DFT results

formula & case & theory & result \\
\hline
protonolysis reaction AlH(CH$_{3}$)$_{2}$(g) + CH$_{3}$CH$_{2}$OH(g) → Al(CH$_{3}$CH$_{2}$O)(CH$_{3}$)$_{2}$(g) + H$_{2}$(g) & - & ωB97X-D3(BJ) & length of the newly formed Al–O bond in the first product 1.70 Å; Mayer bond order between the newly bonded Al and O atoms in the first product 1.14; charge on Al in the first product from Hirshfeld population analysis 0.61 e; second-product H–H separation for the newly formed bond 0.76 Å; Mayer bond order between the two newly bonded H atoms of the second product 1.00 \\
the reactant complex of the gas-phase ligand exchange Nb(CH3O)5 + AlCl3 → Nb(CH3O)4Cl + Al(CH3O)Cl2 & singlet & ωB97X-D3(BJ) & Al-O bond distance (bond that forms during the reaction) 1.82 Å; MBO(Al–O) for the bond formed during the reaction 0.66 \\